First-principles data

Task: estimate the a learned potential, on a structure that it relaxed and DFT didn't result for ordered Mg₀.₂Cd₀.₀₅Zn₀.₇₅Cu in R3̄m, #166 (partner: Cu(111), face: (1 1 0)).
Answer: work of adhesion to Cu(111) by a learned potential, on a structure that it relaxed and DFT didn't 2.96 J/m²